We ran one-shot HSE06 on r2SCAN+rVV10 orbitals and geometries on a free-standing (011) film of 6 cation layers cut from polar orthorhombic (Pca21) Hf0.5Zr0.5O2 (polar axis c, Hf and Zr in alternate planes, 1×2 cell, with 1 × (O²⁻ added on the positive face and O²⁻ taken off on the negative face) per 75 Å² cell) (remark: not checked against measurements) and found that its surface energy γ (mean of both faces) is 1.51 J m⁻², its energy above the bulk monoclinic (P21/c) polymorph is 653.8 meV per cation, its bulk energy difference ΔE, parent phase minus monoclinic (P21/c) phase is 66.1 meV per cation, its energy change relative to the bare film per pair of surface charges added (negative = favorable) is -2.082 eV and its change in ionization potential relative to the bare film (from the bulk VBM, averaged over both surfaces) is -0.61 eV.
We ran r2SCAN on r2SCAN+rVV10 geometries on an M-phase (P21/c) ZrO<sub>2</sub> (011) film with 4 layers of metal ions and vacuum on both sides (no adsorbates) (remark: not checked against measurements) and found that its surface energy γ (mean of both faces) is 1.53 J m⁻², its energy above the bulk monoclinic (P21/c) polymorph is 903.8 meV per cation and its absolute vacuum-level difference between the two surfaces is 0.00 eV.
When an M-phase (P21/c) HfO<sub>2</sub> (-111) film with 8 layers of metal ions and vacuum on both sides (no adsorbates) is calculated with PBEsol on r2SCAN+rVV10 geometries (remark: not checked against measurements), the surface energy γ (mean of both faces) is 1.18 J m⁻², the energy above the bulk monoclinic (P21/c) polymorph is 199.9 meV per cation and the absolute vacuum-level difference between the two surfaces is 0.00 eV.